Computed values

Mo(110) (clean surface), reaction PhNMe2 → C8H10N* + H* (by C-H scission; PhNMe2 = N,N-dimethylaniline), 1.12 nm² cell, gas at 10 Pa
functional: transition-state theory on r2SCAN+rVV10
remark: this method missed its lab check on sticking probabilities
log10 of the net rate per site in s⁻¹, ignoring competing reactions (150 °C): 4.3
log10 of the net rate per site in s⁻¹, ignoring competing reactions (250 °C): 4.3
log10 of the net rate per site in s⁻¹, ignoring competing reactions (350 °C): 4.3
log10 of the net rate per site in s⁻¹, ignoring competing reactions (450 °C): 4.3

YPdGa2 (space group Cmcm, No. 63), r2SCAN structure, axes a < c < b
functional: PBEsol
ballistic conductance per area (across the (001) plane): 0.444 ×10¹⁵ S/m²
ballistic conductance per area (across the (100) plane): 0.514 ×10¹⁵ S/m²
ballistic conductance per area (across the (010) plane): 0.436 ×10¹⁵ S/m²
ballistic conductance per area (across the (110) plane): 0.501 ×10¹⁵ S/m²
ballistic conductance per area (across the (101) plane): 0.501 ×10¹⁵ S/m²
ballistic conductance per area (across the (011) plane): 0.471 ×10¹⁵ S/m²